Calculated properties

- tetragonal SrBaHfSnO₆ (P4mm), 1:1 superlattice: MS2 (remark: doubtful: it includes the strain energy of another functional's geometry) E_form -3.0 eV atom⁻¹
- MgHg2Se3 (C2): DFT-PBEsol E_form -0.5 eV atom⁻¹
- orthorhombic MoWGe₂Si₂ (Amm2), 1:1 superlattice: DFT-r2SCAN (remark: doubtful: it includes the strain energy of another functional's geometry) E_form -0.2 eV atom⁻¹
- monoclinic PtNiSiGe (Pm), 1:1 superlattice: PET-OMat-S (machine-learned potential) E_form -0.4 eV atom⁻¹
- monoclinic PtPdTe₂Se₂ (Pm): PBE+D3(BJ) E_form -0.4 eV atom⁻¹
- trigonal Ti₄AlGaC₂ (P3̄m1), 2:2 superlattice: DFT-PBEsol E_form -0.8 eV atom⁻¹
- trigonal LaCeCu₂Sn₂ (P3̄m1), 1:1 superlattice: DFT-r2SCAN (remark: doubtful: it includes the strain energy of another functional's geometry) E_form -0.6 eV atom⁻¹
- monoclinic RuPtNi₂Ge₄ (Pm): DFT-r2SCAN (remark: doubtful: it includes the strain energy of another functional's geometry) E_form -0.3 eV atom⁻¹